First-principles data

the reaction cyclo[CH2CH2CH2CH2CH]* → cyclo[CH2CH2CH2CHCH]* + H* on Ru(10-11); rev-vdW-DF2; stretched C-H bond length in the TS geometry (bond breaking): 1.50 Å; rigid-slab imaginary frequency at the first-order saddle point, given as a positive number: 814 cm-1; total net Bader charge of the adsorbed species in the TS geometry: -0.20 e; ZPE(TS) − ZPE(reactant state): -0.09 eV
one hydrogen atom at an oxygen vacancy site in amorphous InGaZnO₄ with a low density of 5.53 g/cm³, charge +1, with H bonded to In at 1.94 Å, In at 1.97 Å, and 2.66 Å from the nearest O; r2SCAN (remark: a learned potential made the glass; this method's wavenumbers just missed their lab check); highest hydrogen mode frequency, harmonic: 1129 cm-1; QB(H): -0.47 e
amorphous SiO2 with 4.1 OH per nm², (cyclopentadienyl)trimethoxohafnium adsorbed on a full inhibitor layer of acetic acid (bound by AcOH + OH* → C2H3O2* + H2O; 3.4 per nm²), less one molecule per cell,, 1.45 nm² cell; rev-vdW-DF2//r²SCAN+rVV10 (remark: not checked against measurements; one patch of a glass that a learned potential made; the slab has a lower form); adsorption energy for molecular (undissociated) adsorption, negative if favorable: -0.90 eV
hydroxylated monoclinic HfO₂(-111) surface (2.3 terminal OH/nm², 2.3 bridging OH/nm²), Hf atom (in C9H17HfN2; bonded to 2 N and 5 C, and to 2 O of the surface) of the adsorbed product of the step O-H* + HfCp(NMe2)3 → O-Hf(C5H5)(NMe2)2* + HNMe2, coverage 0.76 per nm²; PBEsol ΔSCF on r²SCAN+rVV10 geometries (remark: not checked against measurements; the product may have lower forms; less sure for a transition metal in a compound); shift in Hf 4f7/2 binding energy from that of Hf bound to 3 N and 5 C in tris(dimethylamido)cyclopentadienylhafnium vapour: 0.58 eV
otherwise H-covered Si(001)-2×1, band of the wag of SiH2 bonded to two Si (mixed with the twist of SiH2 bonded to two Si; one mode per cell) at the reacting site after the step Si2H6(g) → Si2H5* + H* (at the two atoms of one dimer (bare Si and bare Si)), 2.4 nm² cell; rev-vdW-DF2 (remark: the product may have lower forms); vibrational frequency in the harmonic approximation: 676 cm-1
thermal ALD of Mo on Mo(110) using Mo(acac)3 and Si₂H₆, doses: 10 Pa for 2 s then 100 Pa for 10 s, with 5 s purges, acac: acetylacetonate; a mean-field microkinetic model on RPBE//rev-vdW-DF2 (worse than guessing on published processes) (remark: this model missed its lab check; the precursor already loosens a ligand as it lands; the model has no sink for the precursor's carbon, so any that stays limits growth; no growth of Mo, with solid Mo5Si3 favoured; that may be false, as this functional puts deposition too far uphill); net Mo atom uptake per ALD cycle at 100 °C: 0.00 atoms/nm²